Calculated properties

At the PBEsol level, a slab model of the (001) surface of ZrIr$_{2}$Si (ca. 10 Å thick, in the ordered crystal's own setting, outermost Ir sites occupied by Ni) shows a mean NN distance of 2.422 angstrom, a separation of the outermost nuclei along the surface normal of 9.259 angstrom and a nearest-neighbor distance between a substituted site and the rest of the film of 2.206 angstrom. According to HISS, Ta substituting for Zr in a sheet of ZrTiI4 (1 in 6) (remark: doubtful) has a calculated maximum bandgap in the neighbourhood of the Fermi energy of 1.138 eV and a calculated energy gap between occupied and unoccupied states of 1.138 eV.